DFT results

Crystal & Method & Remark & Result \\
\hline
MgS/MgTe0.125S0.875 interface, strained to GaAs (110) & HSE06 with spin–orbit coupling & - & electron barrier from the first layer into the second -0.0486 eV; hole barrier from the first layer into the second -1.04 eV; calculated first layer's gap 4.53 eV; calculated second layer's gap 3.44 eV \\
PbZrO3/Ba0.5Pb0.5Zr0.75Hf0.25O3 interface, strained to PbSnO3 (001) & a dielectric-dependent hybrid with spin–orbit coupling & this method failed a lab check: barrier for electrons & electron barrier from the first layer into the second 0.356 eV \\
Ga0.5In0.5Sb/In0.0625Al0.4375Ga0.5Sb interface, strained to In0.25Al0.75Sb (001) & HSE06 with spin–orbit coupling & - & electron barrier from the first layer into the second 0.454 eV; hole barrier from the first layer into the second 0.184 eV; calculated first layer's gap 0.271 eV; calculated second layer's gap 0.909 eV \\
Si/Si0.59375Ge0.40625 on Si(110) & HSE06 with spin–orbit coupling & - & electron barrier from the first layer into the second 0.0953 eV; hole barrier from the first layer into the second -0.445 eV; calculated first layer's gap 1.12 eV; calculated second layer's gap 0.772 eV \\